When Si3GeC2 [Cmc21] is calculated with GLLB-SC, the me* is 0.32 m_0.
When URh5Al2 [I4/mmm] is calculated with MACE-MPA-0 (machine-learned potential), the bulk modulus B0 is 205 GPa.